Calculated properties

amorphous-phase Al2O3, θ(F) = 7.2 nm⁻², top Al atom (originally bonded to 2 O and 2 F) carrying 3 Me2amd (the surface has 3 F fewer; Me2amd = N,N'-dimethylacetamidinate), cell area 1.11 nm² by r²SCAN+rVV10 (remark: crowded by its periodic images; one patch of a glass that a learned potential made; the surface is metastable, as it has a lower form) -> Bader charge on Al 2.55 e, net Bader charge of all ligands -2.49 e, displacement of the Al atom away from the surface 1.83 Å, d_min(Al–surface) 1.78 Å, number of unbroken bonds between the Al atom and the surface 1
α-AlF3(01-12) at its fivefold site, top Al atom (originally bonded to 5 F) carrying 3 C2H5 (the surface has 3 F fewer), 1.92 nm² cell by r²SCAN+rVV10 (remark: a state may be metastable) -> Bader charge on Al 2.40 e, net Bader charge of all ligands -2.21 e, displacement of the Al atom away from the surface 3.39 Å, d_min(Al–surface) 1.80 Å, number of unbroken bonds between the Al atom and the surface 1